{"formula": "HfZrVN₂", "sg": "R3m", "xc": "PBEsol", "compression modulus [GPa]": 229}